Within RPBE, a periodically ordered alloy containing 1 Mg_Al per 8 Al lattice sites in AlN [P6₃mc] (wurtzite phase, neutral Al₇MgN₈ cell with P3m1 symmetry) is found to have an average lattice parameter a referred to the host unit cell of 3.177 angstrom and an average lattice parameter c referred to the host unit cell of 5.105 angstrom.
Within DFT-PBEsol, a periodically ordered alloy containing 1 C_Si per 16 Si lattice sites in Si [Fd3̄m] (neutral Si₁₅C supercell, space group F4̄3m) is found to have an average lattice parameter a referred to the host unit cell of 5.303 angstrom.
A periodically ordered alloy containing 1 Fe_Ga per 8 Ga lattice sites in GaN [P6₃mc] (wurtzite phase, neutral Ga₇FeN₈ cell with P3m1 symmetry) was studied in RPBE, where its average lattice parameter a referred to the host unit cell equals 3.250 angstrom and its average lattice parameter c referred to the host unit cell equals 5.288 angstrom.